{"formula": "Y2ScWHf3N8", "sg": "C2/m, no. 12", "xc": "OFR2", "remark": "doubtful: it includes the strain energy of another functional's geometry", "mixing energy relative to Sc3WHf3N8 and Y3WHf3N8 in the R-3m structure [meV per atom]": 14.93}